Calculated properties

| crystal | symmetry | functional | result |
|---|---|---|---|
| Cd2ZnS3 | Cm | DFT-PBEsol | volume 22.8 Å³ per atom |
| Ga8P5As3 | R3m | DFT-HSE06 | calculated widest gap near the Fermi level 1.840 eV; calculated gap between filled and empty levels 1.840 eV |